Relaxed structures from a DFT study of these cases:
- a 2-atom Ni cluster on bare TiC(100)
- a single Ni adatom on bare TiC(100)
- a 3-atom Ni cluster on bare TiC(100)
- a 4-atom Ni cluster on bare TiC(100)
- a 5-atom Ni cluster on bare TiC(100)
- a 6-atom Ni cluster on bare TiC(100)

They can include metastable forms and reference structures, such as a clean host or a free molecule. Learned potentials proposed many of the starting structures, and made any amorphous part.

A slab (C52Ni5Ti52, net moment 1.1 μB), relaxed in RPBE with the first 52 atoms held:
109
Lattice="11.0156 0 0 0 11.0156 0 0 0 25" pbc="T T F"
C 0 0 2
Ti 2.118 0.424 2
C 4.237 0.847 2
Ti 6.355 1.271 2
C 8.474 1.695 2
Ti 10.592 2.118 2
C 1.695 2.542 2
Ti 3.813 2.966 2
C 5.932 3.389 2
Ti 8.05 3.813 2
C 10.168 4.237 2
Ti 1.271 4.66 2
C 3.389 5.084 2
Ti 5.508 5.508 2
C 7.626 5.932 2
Ti 9.745 6.355 2
C 0.847 6.779 2
Ti 2.966 7.202 2
C 5.084 7.626 2
Ti 7.202 8.05 2
C 9.321 8.474 2
Ti 0.424 8.897 2
C 2.542 9.321 2
Ti 4.66 9.745 2
C 6.779 10.168 2
Ti 8.897 10.592 2
Ti 0 0 4.16
C 2.118 0.424 4.16
Ti 4.237 0.847 4.16
C 6.355 1.271 4.16
Ti 8.474 1.695 4.16
C 10.592 2.118 4.16
Ti 1.695 2.542 4.16
C 3.813 2.966 4.16
Ti 5.932 3.389 4.16
C 8.05 3.813 4.16
Ti 10.168 4.237 4.16
C 1.271 4.66 4.16
Ti 3.389 5.084 4.16
C 5.508 5.508 4.16
Ti 7.626 5.932 4.16
C 9.745 6.355 4.16
Ti 0.847 6.779 4.16
C 2.966 7.202 4.16
Ti 5.084 7.626 4.16
C 7.202 8.05 4.16
Ti 9.321 8.474 4.16
C 0.424 8.897 4.16
Ti 2.542 9.321 4.16
C 4.66 9.745 4.16
Ti 6.779 10.168 4.16
C 8.897 10.592 4.16
Ti 2.118 0.429 6.337
Ti 6.358 1.27 6.316
C 8.471 1.695 6.341
Ti 10.589 2.121 6.319
Ti 3.818 2.966 6.317
C 5.937 3.389 6.34
Ti 8.05 3.811 6.309
Ti 1.27 4.663 6.338
C 3.395 5.078 6.348
Ti 5.516 5.504 6.31
C 7.628 5.929 6.339
Ti 9.74 6.354 6.315
C 0.839 6.775 6.35
Ti 2.965 7.194 6.338
Ti 7.204 8.051 6.314
Ti 0.415 8.901 6.336
C 2.542 9.323 6.316
Ti 4.665 9.744 6.337
Ti 8.894 10.594 6.315
C 11.005 0.003 6.356
C 4.244 0.849 6.359
C 1.693 2.548 6.36
C 10.166 4.235 6.351
C 5.093 7.626 6.353
C 9.317 8.474 6.351
C 6.778 10.169 6.355
Ti 8.463 1.702 8.442
Ti 5.955 3.389 8.44
Ti 7.633 5.921 8.439
Ti 2.541 9.326 8.409
Ti 10.95 0.032 8.468
C 2.108 0.469 8.544
Ti 4.286 0.893 8.467
Ti 1.689 2.549 8.462
Ti 10.123 4.224 8.452
Ti 3.455 5.051 8.463
Ti 0.779 6.772 8.469
C 2.997 7.18 8.51
Ti 5.15 7.594 8.457
Ti 9.283 8.469 8.453
Ti 6.805 10.176 8.461
C 6.363 1.28 8.573
C 10.569 2.116 8.581
C 3.839 2.966 8.574
C 8.051 3.811 8.568
C 1.251 4.635 8.607
C 5.532 5.497 8.565
C 9.723 6.35 8.563
C 7.213 8.042 8.57
C 0.38 8.892 8.613
C 8.88 10.6 8.575
C 4.693 9.746 8.657
Ni 2.165 0.115 10.319
Ni 1.581 5.184 10.327
Ni 2.832 7.279 10.313
Ni 1.099 8.956 10.354
Ni 3.933 9.468 10.371

A slab (C52Ni5Ti52, net moment 1 μB), relaxed in RPBE with the first 52 atoms held:
109
Lattice="11.0156 0 0 0 11.0156 0 0 0 25" pbc="T T F"
C 0 0 2
Ti 2.118 0.424 2
C 4.237 0.847 2
Ti 6.355 1.271 2
C 8.474 1.695 2
Ti 10.592 2.118 2
C 1.695 2.542 2
Ti 3.813 2.966 2
C 5.932 3.389 2
Ti 8.05 3.813 2
C 10.168 4.237 2
Ti 1.271 4.66 2
C 3.389 5.084 2
Ti 5.508 5.508 2
C 7.626 5.932 2
Ti 9.745 6.355 2
C 0.847 6.779 2
Ti 2.966 7.202 2
C 5.084 7.626 2
Ti 7.202 8.05 2
C 9.321 8.474 2
Ti 0.424 8.897 2
C 2.542 9.321 2
Ti 4.66 9.745 2
C 6.779 10.168 2
Ti 8.897 10.592 2
Ti 0 0 4.16
C 2.118 0.424 4.16
Ti 4.237 0.847 4.16
C 6.355 1.271 4.16
Ti 8.474 1.695 4.16
C 10.592 2.118 4.16
Ti 1.695 2.542 4.16
C 3.813 2.966 4.16
Ti 5.932 3.389 4.16
C 8.05 3.813 4.16
Ti 10.168 4.237 4.16
C 1.271 4.66 4.16
Ti 3.389 5.084 4.16
C 5.508 5.508 4.16
Ti 7.626 5.932 4.16
C 9.745 6.355 4.16
Ti 0.847 6.779 4.16
C 2.966 7.202 4.16
Ti 5.084 7.626 4.16
C 7.202 8.05 4.16
Ti 9.321 8.474 4.16
C 0.424 8.897 4.16
Ti 2.542 9.321 4.16
C 4.66 9.745 4.16
Ti 6.779 10.168 4.16
C 8.897 10.592 4.16
Ti 2.118 0.43 6.347
Ti 6.358 1.274 6.316
C 8.472 1.697 6.341
Ti 10.589 2.121 6.316
Ti 3.815 2.968 6.317
C 5.934 3.391 6.341
Ti 8.05 3.813 6.312
C 10.166 4.235 6.341
Ti 1.269 4.658 6.317
Ti 5.511 5.505 6.316
C 7.628 5.929 6.341
Ti 9.742 6.352 6.316
Ti 2.966 7.196 6.347
Ti 7.205 8.048 6.317
Ti 0.417 8.896 6.347
C 2.542 9.321 6.327
Ti 4.667 9.745 6.347
Ti 8.895 10.594 6.317
C 11.007 0.005 6.355
C 4.241 0.856 6.355
C 1.692 2.547 6.351
C 3.392 5.079 6.351
C 0.843 6.77 6.355
C 5.093 7.622 6.355
C 9.316 8.471 6.351
C 6.784 10.171 6.351
Ti 8.465 1.709 8.443
Ti 5.946 3.398 8.443
Ti 10.154 4.228 8.443
Ti 7.635 5.917 8.443
Ti 2.542 9.321 8.426
Ti 10.961 0.038 8.467
Ti 4.274 0.902 8.467
Ti 1.683 2.572 8.457
Ti 3.401 5.054 8.456
Ti 0.81 6.724 8.467
Ti 5.139 7.588 8.467
Ti 9.291 8.462 8.456
Ti 6.809 10.18 8.456
C 2.107 0.469 8.556
C 6.362 1.288 8.572
C 10.575 2.125 8.572
C 3.824 2.979 8.572
C 8.05 3.813 8.569
C 1.26 4.647 8.572
C 5.525 5.502 8.572
C 9.738 6.338 8.572
C 2.977 7.157 8.556
C 7.215 8.04 8.572
C 0.378 8.886 8.556
C 4.706 9.756 8.556
C 8.884 10.602 8.572
Ni 2.883 7.628 10.342
Ni 0.851 8.978 10.343
Ni 4.234 9.663 10.343
Ni 2.202 11.012 10.343
Ni 2.543 9.32 11.998

A slab (C52Ni6Ti52, net moment 4.1 μB), relaxed in r2SCAN+rVV10 with the first 52 atoms held:
110
Lattice="11.0156 0 0 0 11.0156 0 0 0 25" pbc="T T F"
C 0 0 2
Ti 2.118 0.424 2
C 4.237 0.847 2
Ti 6.355 1.271 2
C 8.474 1.695 2
Ti 10.592 2.118 2
C 1.695 2.542 2
Ti 3.813 2.966 2
C 5.932 3.389 2
Ti 8.05 3.813 2
C 10.168 4.237 2
Ti 1.271 4.66 2
C 3.389 5.084 2
Ti 5.508 5.508 2
C 7.626 5.932 2
Ti 9.745 6.355 2
C 0.847 6.779 2
Ti 2.966 7.202 2
C 5.084 7.626 2
Ti 7.202 8.05 2
C 9.321 8.474 2
Ti 0.424 8.897 2
C 2.542 9.321 2
Ti 4.66 9.745 2
C 6.779 10.168 2
Ti 8.897 10.592 2
Ti 0 0 4.16
C 2.118 0.424 4.16
Ti 4.237 0.847 4.16
C 6.355 1.271 4.16
Ti 8.474 1.695 4.16
C 10.592 2.118 4.16
Ti 1.695 2.542 4.16
C 3.813 2.966 4.16
Ti 5.932 3.389 4.16
C 8.05 3.813 4.16
Ti 10.168 4.237 4.16
C 1.271 4.66 4.16
Ti 3.389 5.084 4.16
C 5.508 5.508 4.16
Ti 7.626 5.932 4.16
C 9.745 6.355 4.16
Ti 0.847 6.779 4.16
C 2.966 7.202 4.16
Ti 5.084 7.626 4.16
C 7.202 8.05 4.16
Ti 9.321 8.474 4.16
C 0.424 8.897 4.16
Ti 2.542 9.321 4.16
C 4.66 9.745 4.16
Ti 6.779 10.168 4.16
C 8.897 10.592 4.16
Ti 2.11 0.411 6.295
C 4.245 0.842 6.289
Ti 6.361 1.271 6.3
C 8.474 1.695 6.34
Ti 10.587 2.118 6.3
C 1.686 2.547 6.289
Ti 3.822 2.978 6.295
C 5.941 3.396 6.326
Ti 8.051 3.815 6.292
C 10.168 4.238 6.339
Ti 1.268 4.665 6.298
C 3.39 5.093 6.324
Ti 5.515 5.517 6.281
C 7.626 5.936 6.317
Ti 9.743 6.357 6.287
C 0.845 6.776 6.327
Ti 2.966 7.202 6.29
C 5.087 7.63 6.327
Ti 7.204 8.049 6.288
C 9.321 8.469 6.317
Ti 0.417 8.888 6.281
C 2.541 9.312 6.324
Ti 4.663 9.74 6.298
C 6.78 10.167 6.339
Ti 8.896 10.59 6.292
C 11.006 11.009 6.326
Ti 4.231 0.852 8.34
Ti 1.701 2.538 8.34
C 2.096 0.39 8.449
Ti 8.474 1.695 8.418
C 3.835 2.999 8.449
Ti 5.964 3.448 8.4
Ti 10.124 4.274 8.413
Ti 3.423 5.132 8.398
Ti 7.631 5.948 8.393
Ti 0.836 6.796 8.404
Ti 5.096 7.609 8.404
Ti 9.316 8.457 8.393
Ti 2.509 9.273 8.398
Ti 6.823 10.131 8.413
Ti 10.983 10.957 8.4
C 8.05 3.835 8.508
C 5.516 5.525 8.507
C 9.736 6.356 8.506
C 2.966 7.202 8.5
C 7.211 8.049 8.506
C 0.416 8.88 8.507
C 8.897 10.571 8.508
C 6.39 1.283 8.576
C 10.557 2.107 8.576
C 1.266 4.693 8.579
C 4.665 9.712 8.58
Ni 2.31 0.73 10.245
Ni 3.621 2.659 10.245
Ni 5.642 1.306 10.275
Ni 0.289 2.083 10.275
Ni 1.582 3.992 10.278
Ni 4.349 10.414 10.278

A slab (C52Ni6Ti52, net moment 4.7 μB), relaxed in r2SCAN+rVV10 with the first 52 atoms held:
110
Lattice="11.0156 0 0 0 11.0156 0 0 0 25" pbc="T T F"
C 0 0 2
Ti 2.118 0.424 2
C 4.237 0.847 2
Ti 6.355 1.271 2
C 8.474 1.695 2
Ti 10.592 2.118 2
C 1.695 2.542 2
Ti 3.813 2.966 2
C 5.932 3.389 2
Ti 8.05 3.813 2
C 10.168 4.237 2
Ti 1.271 4.66 2
C 3.389 5.084 2
Ti 5.508 5.508 2
C 7.626 5.932 2
Ti 9.745 6.355 2
C 0.847 6.779 2
Ti 2.966 7.202 2
C 5.084 7.626 2
Ti 7.202 8.05 2
C 9.321 8.474 2
Ti 0.424 8.897 2
C 2.542 9.321 2
Ti 4.66 9.745 2
C 6.779 10.168 2
Ti 8.897 10.592 2
Ti 0 0 4.16
C 2.118 0.424 4.16
Ti 4.237 0.847 4.16
C 6.355 1.271 4.16
Ti 8.474 1.695 4.16
C 10.592 2.118 4.16
Ti 1.695 2.542 4.16
C 3.813 2.966 4.16
Ti 5.932 3.389 4.16
C 8.05 3.813 4.16
Ti 10.168 4.237 4.16
C 1.271 4.66 4.16
Ti 3.389 5.084 4.16
C 5.508 5.508 4.16
Ti 7.626 5.932 4.16
C 9.745 6.355 4.16
Ti 0.847 6.779 4.16
C 2.966 7.202 4.16
Ti 5.084 7.626 4.16
C 7.202 8.05 4.16
Ti 9.321 8.474 4.16
C 0.424 8.897 4.16
Ti 2.542 9.321 4.16
C 4.66 9.745 4.16
Ti 6.779 10.168 4.16
C 8.897 10.592 4.16
Ti 2.11 0.412 6.298
C 4.247 0.842 6.288
Ti 6.36 1.271 6.299
C 8.474 1.695 6.338
Ti 10.587 2.119 6.3
C 1.685 2.548 6.289
Ti 3.821 2.978 6.298
C 5.941 3.395 6.325
Ti 8.051 3.815 6.294
C 10.167 4.238 6.337
Ti 1.268 4.665 6.297
C 3.39 5.092 6.324
Ti 5.515 5.517 6.282
C 7.626 5.936 6.315
Ti 9.743 6.357 6.289
C 0.845 6.775 6.325
Ti 2.966 7.202 6.292
C 5.087 7.63 6.325
Ti 7.204 8.048 6.289
C 9.321 8.469 6.315
Ti 0.417 8.888 6.282
C 2.542 9.313 6.324
Ti 4.664 9.741 6.297
C 6.78 10.167 6.337
Ti 8.896 10.59 6.294
C 11.007 11.01 6.326
Ti 4.232 0.851 8.344
Ti 1.7 2.538 8.344
Ti 8.474 1.695 8.417
Ti 5.963 3.446 8.401
Ti 10.123 4.274 8.413
Ti 3.422 5.131 8.398
Ti 7.63 5.947 8.393
Ti 0.836 6.795 8.403
Ti 5.096 7.61 8.403
Ti 9.317 8.458 8.393
Ti 2.51 9.274 8.398
Ti 6.824 10.131 8.413
Ti 10.985 10.959 8.401
C 2.099 0.393 8.452
C 3.833 2.996 8.452
C 8.049 3.835 8.505
C 5.515 5.524 8.505
C 9.735 6.357 8.504
C 2.966 7.202 8.498
C 7.212 8.049 8.504
C 0.417 8.881 8.505
C 8.899 10.57 8.505
C 6.392 1.281 8.577
C 10.555 2.109 8.577
C 1.263 4.696 8.576
C 4.669 9.709 8.577
Ni 2.312 0.725 10.256
Ni 5.636 1.305 10.285
Ni 0.296 2.084 10.285
Ni 3.619 2.664 10.256
Ni 1.579 3.995 10.285
Ni 4.352 10.41 10.285

A slab (C52Ni6Ti52, net moment 2.6 μB), relaxed in r2SCAN+rVV10 with the first 52 atoms held:
110
Lattice="11.0156 0 0 0 11.0156 0 0 0 25" pbc="T T F"
C 0 0 2
Ti 2.118 0.424 2
C 4.237 0.847 2
Ti 6.355 1.271 2
C 8.474 1.695 2
Ti 10.592 2.118 2
C 1.695 2.542 2
Ti 3.813 2.966 2
C 5.932 3.389 2
Ti 8.05 3.813 2
C 10.168 4.237 2
Ti 1.271 4.66 2
C 3.389 5.084 2
Ti 5.508 5.508 2
C 7.626 5.932 2
Ti 9.745 6.355 2
C 0.847 6.779 2
Ti 2.966 7.202 2
C 5.084 7.626 2
Ti 7.202 8.05 2
C 9.321 8.474 2
Ti 0.424 8.897 2
C 2.542 9.321 2
Ti 4.66 9.745 2
C 6.779 10.168 2
Ti 8.897 10.592 2
Ti 0 0 4.16
C 2.118 0.424 4.16
Ti 4.237 0.847 4.16
C 6.355 1.271 4.16
Ti 8.474 1.695 4.16
C 10.592 2.118 4.16
Ti 1.695 2.542 4.16
C 3.813 2.966 4.16
Ti 5.932 3.389 4.16
C 8.05 3.813 4.16
Ti 10.168 4.237 4.16
C 1.271 4.66 4.16
Ti 3.389 5.084 4.16
C 5.508 5.508 4.16
Ti 7.626 5.932 4.16
C 9.745 6.355 4.16
Ti 0.847 6.779 4.16
C 2.966 7.202 4.16
Ti 5.084 7.626 4.16
C 7.202 8.05 4.16
Ti 9.321 8.474 4.16
C 0.424 8.897 4.16
Ti 2.542 9.321 4.16
C 4.66 9.745 4.16
Ti 6.779 10.168 4.16
C 8.897 10.592 4.16
C 11.004 0.009 6.322
Ti 2.116 0.432 6.31
C 4.239 0.851 6.331
Ti 6.355 1.274 6.29
C 8.469 1.698 6.314
Ti 10.587 2.121 6.287
C 1.693 2.544 6.322
Ti 3.816 2.965 6.288
C 5.934 3.39 6.314
Ti 8.051 3.815 6.292
C 10.166 4.237 6.327
Ti 1.271 4.653 6.287
C 3.397 5.076 6.32
Ti 5.512 5.501 6.287
C 7.633 5.931 6.328
Ti 9.744 6.356 6.304
C 0.845 6.768 6.314
Ti 2.977 7.194 6.304
C 5.09 7.623 6.329
Ti 7.204 8.05 6.294
C 9.313 8.472 6.323
Ti 0.411 8.895 6.313
C 2.546 9.322 6.289
Ti 4.666 9.745 6.308
C 6.777 10.171 6.326
Ti 8.89 10.599 6.285
Ti 2.534 9.324 8.338
Ti 10.96 0.042 8.399
Ti 4.263 0.896 8.411
Ti 8.458 1.708 8.391
Ti 1.688 2.564 8.399
Ti 5.942 3.39 8.391
Ti 10.164 4.204 8.403
Ti 3.411 5.045 8.396
Ti 7.61 5.915 8.404
Ti 0.876 6.716 8.389
Ti 5.131 7.587 8.411
Ti 9.276 8.511 8.416
Ti 6.796 10.185 8.403
C 2.103 0.464 8.503
C 6.354 1.286 8.504
C 10.576 2.127 8.502
C 3.825 2.97 8.502
C 8.046 3.806 8.503
C 1.278 4.64 8.491
C 5.526 5.502 8.505
C 2.982 7.149 8.489
C 7.203 8.05 8.502
C 0.391 8.922 8.451
C 4.694 9.752 8.537
C 8.878 10.606 8.498
C 9.732 6.329 8.573
Ni 10.266 6.958 10.225
Ni 0.739 8.815 10.248
Ni 2.138 10.868 10.25
Ni 2.804 7.659 10.273
Ni 4.085 9.558 10.284
Ni 2.31 9.269 11.9

A slab (C52Ni6Ti52, net moment 1.9 μB), relaxed in RPBE with the first 52 atoms held:
110
Lattice="11.0156 0 0 0 11.0156 0 0 0 25" pbc="T T F"
C 0 0 2
Ti 2.118 0.424 2
C 4.237 0.847 2
Ti 6.355 1.271 2
C 8.474 1.695 2
Ti 10.592 2.118 2
C 1.695 2.542 2
Ti 3.813 2.966 2
C 5.932 3.389 2
Ti 8.05 3.813 2
C 10.168 4.237 2
Ti 1.271 4.66 2
C 3.389 5.084 2
Ti 5.508 5.508 2
C 7.626 5.932 2
Ti 9.745 6.355 2
C 0.847 6.779 2
Ti 2.966 7.202 2
C 5.084 7.626 2
Ti 7.202 8.05 2
C 9.321 8.474 2
Ti 0.424 8.897 2
C 2.542 9.321 2
Ti 4.66 9.745 2
C 6.779 10.168 2
Ti 8.897 10.592 2
Ti 0 0 4.16
C 2.118 0.424 4.16
Ti 4.237 0.847 4.16
C 6.355 1.271 4.16
Ti 8.474 1.695 4.16
C 10.592 2.118 4.16
Ti 1.695 2.542 4.16
C 3.813 2.966 4.16
Ti 5.932 3.389 4.16
C 8.05 3.813 4.16
Ti 10.168 4.237 4.16
C 1.271 4.66 4.16
Ti 3.389 5.084 4.16
C 5.508 5.508 4.16
Ti 7.626 5.932 4.16
C 9.745 6.355 4.16
Ti 0.847 6.779 4.16
C 2.966 7.202 4.16
Ti 5.084 7.626 4.16
C 7.202 8.05 4.16
Ti 9.321 8.474 4.16
C 0.424 8.897 4.16
Ti 2.542 9.321 4.16
C 4.66 9.745 4.16
Ti 6.779 10.168 4.16
C 8.897 10.592 4.16
Ti 2.111 0.414 6.328
C 4.244 0.844 6.319
Ti 6.357 1.272 6.332
Ti 10.59 2.117 6.332
C 1.688 2.546 6.319
Ti 3.82 2.975 6.328
C 5.942 3.397 6.35
Ti 8.052 3.813 6.32
Ti 1.27 4.662 6.33
C 3.391 5.093 6.347
Ti 5.515 5.516 6.306
C 7.627 5.936 6.341
Ti 9.745 6.355 6.314
Ti 2.966 7.202 6.316
Ti 7.202 8.05 6.314
C 9.32 8.469 6.341
Ti 0.417 8.889 6.306
C 2.541 9.311 6.347
Ti 4.661 9.743 6.33
Ti 8.895 10.591 6.32
C 11.005 11.008 6.35
C 8.474 1.695 6.366
C 10.169 4.237 6.365
C 0.844 6.775 6.351
C 5.087 7.63 6.351
C 6.778 10.168 6.365
Ti 4.233 0.85 8.418
Ti 1.699 2.539 8.418
Ti 7.632 5.948 8.441
Ti 9.315 8.457 8.441
C 2.092 0.384 8.508
Ti 8.474 1.695 8.475
C 3.839 3.005 8.508
Ti 5.966 3.453 8.455
Ti 10.125 4.274 8.472
Ti 3.427 5.135 8.45
Ti 0.836 6.796 8.455
Ti 5.095 7.609 8.455
Ti 2.505 9.27 8.45
Ti 6.822 10.131 8.472
Ti 10.981 10.952 8.455
C 6.389 1.286 8.637
C 10.558 2.103 8.637
C 8.053 3.837 8.575
C 1.269 4.693 8.64
C 5.52 5.531 8.569
C 9.736 6.356 8.574
C 2.966 7.202 8.564
C 7.211 8.049 8.574
C 0.411 8.874 8.569
C 4.662 9.712 8.64
C 8.895 10.568 8.575
Ni 2.288 0.688 10.332
Ni 3.643 2.701 10.332
Ni 5.697 1.322 10.372
Ni 0.234 2.067 10.372
Ni 1.575 4.058 10.374
Ni 4.356 10.347 10.374

A slab (C52Ni6Ti52, net moment 0.8 μB), relaxed in RPBE with the first 52 atoms held:
110
Lattice="11.0156 0 0 0 11.0156 0 0 0 25" pbc="T T F"
C 0 0 2
Ti 2.118 0.424 2
C 4.237 0.847 2
Ti 6.355 1.271 2
C 8.474 1.695 2
Ti 10.592 2.118 2
C 1.695 2.542 2
Ti 3.813 2.966 2
C 5.932 3.389 2
Ti 8.05 3.813 2
C 10.168 4.237 2
Ti 1.271 4.66 2
C 3.389 5.084 2
Ti 5.508 5.508 2
C 7.626 5.932 2
Ti 9.745 6.355 2
C 0.847 6.779 2
Ti 2.966 7.202 2
C 5.084 7.626 2
Ti 7.202 8.05 2
C 9.321 8.474 2
Ti 0.424 8.897 2
C 2.542 9.321 2
Ti 4.66 9.745 2
C 6.779 10.168 2
Ti 8.897 10.592 2
Ti 0 0 4.16
C 2.118 0.424 4.16
Ti 4.237 0.847 4.16
C 6.355 1.271 4.16
Ti 8.474 1.695 4.16
C 10.592 2.118 4.16
Ti 1.695 2.542 4.16
C 3.813 2.966 4.16
Ti 5.932 3.389 4.16
C 8.05 3.813 4.16
Ti 10.168 4.237 4.16
C 1.271 4.66 4.16
Ti 3.389 5.084 4.16
C 5.508 5.508 4.16
Ti 7.626 5.932 4.16
C 9.745 6.355 4.16
Ti 0.847 6.779 4.16
C 2.966 7.202 4.16
Ti 5.084 7.626 4.16
C 7.202 8.05 4.16
Ti 9.321 8.474 4.16
C 0.424 8.897 4.16
Ti 2.542 9.321 4.16
C 4.66 9.745 4.16
Ti 6.779 10.168 4.16
C 8.897 10.592 4.16
C 11.005 0.008 6.35
Ti 2.116 0.428 6.346
Ti 6.355 1.274 6.314
C 8.469 1.698 6.34
Ti 10.588 2.121 6.312
C 1.694 2.543 6.348
Ti 3.816 2.965 6.314
C 5.934 3.39 6.341
Ti 8.05 3.815 6.316
Ti 1.271 4.655 6.314
C 3.396 5.075 6.346
Ti 5.511 5.504 6.314
Ti 9.745 6.356 6.338
C 0.845 6.768 6.34
Ti 2.973 7.195 6.34
Ti 7.204 8.05 6.321
Ti 0.416 8.895 6.346
C 2.544 9.321 6.322
Ti 4.664 9.745 6.346
Ti 8.892 10.598 6.312
C 4.239 0.854 6.357
C 10.166 4.236 6.352
C 7.63 5.931 6.355
C 5.092 7.622 6.354
C 9.313 8.473 6.35
C 6.78 10.172 6.352
Ti 8.458 1.708 8.442
Ti 5.942 3.39 8.443
Ti 2.542 9.322 8.419
Ti 10.963 0.043 8.458
Ti 4.265 0.895 8.472
Ti 1.687 2.565 8.45
Ti 10.162 4.201 8.455
Ti 3.408 5.044 8.451
Ti 7.607 5.915 8.459
Ti 0.87 6.72 8.453
C 2.982 7.148 8.536
Ti 5.129 7.591 8.47
Ti 9.278 8.51 8.472
C 0.391 8.915 8.517
Ti 6.797 10.186 8.455
C 2.102 0.463 8.562
C 6.356 1.286 8.574
C 10.573 2.127 8.571
C 3.823 2.97 8.573
C 8.045 3.805 8.574
C 1.277 4.635 8.559
C 5.527 5.499 8.574
C 9.733 6.329 8.621
C 7.203 8.049 8.575
C 4.697 9.755 8.572
C 8.875 10.607 8.566
Ni 10.195 6.854 10.327
Ni 2.796 7.588 10.33
Ni 0.696 8.838 10.339
Ni 4.172 9.611 10.349
Ni 2.093 10.916 10.345
Ni 2.402 9.258 11.992
